DFT results

clean NiSi(010) (Pnma setting, b the shortest axis), surface Si atom (bonded to H, 4 Ni and Si; 0.2 Å above the adsorbate-free surface's top heavy atom) beside reacted MeSH (split into CH3S (on Si) and H (on Si)), coverage 0.89 per nm² by r2SCAN on r2SCAN+rVV10 geometries (remark: the thin slab distorts; the surface is metastable, as it has a lower form; other products may be lower) => initial-state Bader charge of Si (no core hole) 0.96 e, final-state partial charge on Si from Bader analysis, including the charge of the core hole 0.03 e
adjacent V_W–H_ad pair in a free-standing 2H-WS2 monolayer by rev-vdW-DF2 (remark: not checked against measurements) => pair binding energy (positive if bound) for neutral pair from neutral constituents 2.24 eV
Cu interstitial in a-Y2Si2O7, charge +1, mean over cells by RPA on r2SCAN's orbitals (remark: not checked against measurements; a learned potential made the glass; from 1 of 2 cells) => r2SCAN-referenced change in the barrier to diffuse 10 Å away from the lowest site -0.08 eV
Si0.5Ge0.5(100)(2×1) at 1 ML H coverage (one H on each dimer atom), reaction Ge-H* + SiH2Cl2 → Ge-Cl* + SiH3Cl, 1.22 nm² cell, gas at 10 Pa by transition-state theory on ωB97M-V//r2SCAN+rVV10 (remark: r2SCAN+rVV10 missed its lab check on sticking probabilities; one random arrangement of the alloy) => kB T² d ln k/dT for the reaction from the adsorbed state at 250 °C 1.52 eV, log10 of the forward rate constant from the adsorbed state (s⁻¹) at 250 °C -2.4, log10 of the rate constant of the reverse reaction in s⁻¹ at 250 °C -0.3, decadic logarithm of the reaction probability per incident molecule at 250 °C -15.5